formula, symmetry, system, theory, remark, result
W2TiSi2C5, #156, -, MS1, "doubtful: the average over energy may be far from the value at the Fermi level itself, and can even change the other way", density of states N(E) averaged over approximately EF ± 0.2 eV 0.463 states/eV per atom
Ti2FeIr2PdZn2, #115, -, WC, -, density of states N(E) averaged over approximately EF ± 0.2 eV 0.195 states/eV per atom
Co3Si, Pm-3m, -, SCAN, -, density of states N(E) averaged over approximately EF ± 0.2 eV 0.608 states/eV per atom; mean Fermi velocity ⟨vF⟩ 3.413 10⁵ m/s; spin polarization near the Fermi level -23.10 %; largest on-site spin moment 1.571 Bohr magnetons
SnSb3, #139, -, WC, -, density of states N(E) averaged over approximately EF ± 0.2 eV 0.501 states/eV per atom
Ti2Co7, #69, -, BEEF-vdW, -, density of states N(E) averaged over approximately EF ± 0.2 eV 1.347 states/eV per atom; spin polarization near the Fermi level -60.61 %; largest on-site spin moment 1.403 Bohr magnetons
YAu3B2, #191, -, v2-sregTM, -, density of states N(E) averaged over approximately EF ± 0.2 eV 0.544 states/eV per atom
ScRu2, Fd-3m, -, vdW-DF-cx, -, density of states N(E) averaged over approximately EF ± 0.2 eV 1.040 states/eV per atom
Y2CoNi4Si3, #115, -, r2SCAN, -, density of states N(E) averaged over approximately EF ± 0.2 eV 0.626 states/eV per atom; spin polarization near the Fermi level -10.75 %; largest on-site spin moment 1.933 Bohr magnetons
Fe5Al3, #229, -1% biaxial strain in the (001) plane, HSEsol, -, density of states N(E) averaged over approximately EF ± 0.2 eV 0.266 states/eV per atom; spin polarization near the Fermi level -10.48 %; largest on-site spin moment 2.982 Bohr magnetons
Ge3C2, I-4m2, -, PBEsol, doubtful, density of states N(E) averaged over approximately EF ± 0.2 eV 0.356 states/eV per atom
Ba2Cu2AsSbF2, P4mm, +2.4% biaxial strain in the (001) plane, HSE06, -, density of states N(E) averaged over approximately EF ± 0.2 eV 0.259 states/eV per atom
V2AlC MAX phase, P63/mmc, -1.6% biaxial strain in the (11-20) plane, PBEsol, -, density of states N(E) averaged over approximately EF ± 0.2 eV 0.537 states/eV per atom; strain energy Es 7.855 meV/atom; average of the two in-plane principal stresses (tension taken as positive) -6.727 GPa
YZnSn, #194, +0.5% biaxial strain in the (0001) plane, r2SCAN, -, density of states N(E) averaged over approximately EF ± 0.2 eV 0.439 states/eV per atom; strain energy Es 0.517 meV/atom; average of the two in-plane principal stresses (tension taken as positive) 0.579 GPa
Hf2SnO, Fdd2, at 2 GPa, r2SCAN+SOC, -, density of states N(E) averaged over approximately EF ± 0.2 eV 0.235 states/eV per atom
Ti3Sn, #221, -, OFR2, -, density of states N(E) averaged over approximately EF ± 0.2 eV 1.317 states/eV per atom
Ni3Au3Sn2, #6, -, vdW-DF-cx, -, density of states N(E) averaged over approximately EF ± 0.2 eV 0.537 states/eV per atom
RbAg3Cl6, #65, -, WC, -, density of states N(E) averaged over approximately EF ± 0.2 eV 0.390 states/eV per atom
Hf2InO, #194, -, LDA, -, density of states N(E) averaged over approximately EF ± 0.2 eV 0.628 states/eV per atom
Sc3Mn2IrSnGe2, #38, +1.5% uniaxial strain along [010], PBEsol, -, density of states N(E) averaged over approximately EF ± 0.2 eV 0.726 states/eV per atom; spin polarization near the Fermi level -29.01 %; largest on-site spin moment 2.671 Bohr magnetons; strain energy Es 1.348 meV/atom; longitudinal stress in uniaxial tension (+) or compression (−) 1.595 GPa
MnRu3, #59, "+2.4% biaxial strain in the (001) plane, other dimensions held", r2SCAN, doubtful, density of states N(E) averaged over approximately EF ± 0.2 eV 0.770 states/eV per atom; spin polarization near the Fermi level 7.23 %; largest on-site spin moment 3.251 Bohr magnetons; strain energy Es -128.8 meV/atom; average of the two in-plane principal stresses (tension taken as positive) 0.405 GPa
Fe4Co2PdNi3, #38, -, r2SCAN, -, density of states N(E) averaged over approximately EF ± 0.2 eV 0.668 states/eV per atom; spin polarization near the Fermi level -61.28 %; largest on-site spin moment 3.068 Bohr magnetons
La4Pb2O, #139, -3.6% uniaxial strain along [100], HSE06, -, density of states N(E) averaged over approximately EF ± 0.2 eV 0.736 states/eV per atom
La4NiPdN4, #65, +2.4% biaxial strain in the (001) plane, GAM, -, density of states N(E) averaged over approximately EF ± 0.2 eV 0.239 states/eV per atom
Hf4AgIn3, I4/mmm, -, BEEF-vdW, -, density of states N(E) averaged over approximately EF ± 0.2 eV 0.801 states/eV per atom